First-principles data

Q: What does r2SCAN give for BePbF₄ (space group Pnma)?
A: The formation energy is -3.07 eV/atom.

Q: What does r2SCAN give for YbCu2Si2 (space group I4/mmm)?
A: The formation energy is -0.54 eV/atom.

Q: What does r2SCAN+rVV10 give for SnAgNa₃ (space group R3m)?
A: The formation energy is -0.14 eV/atom.

Q: What does r2SCAN give for AlCaKF₆ (space group P312)?
A: The formation energy is -3.80 eV/atom.

Task: estimate the r2SCAN result for Ga₂AcLaO₆ (space group Imm2).
Answer: formation energy -2.96 eV/atom

Task: estimate the r2SCAN result for L21 InCu₂La.
Answer: formation energy -0.29 eV/atom

Q: What does r2SCAN+rVV10 give for Ta₂SrCl₁₂ (space group I4₁/a) (non-spin-polarized)?
A: The formation energy is -1.86 eV/atom.

Q: What does r2SCAN give for Sc2NH2 (space group P-3m1)?
A: The formation energy is -1.32 eV/atom.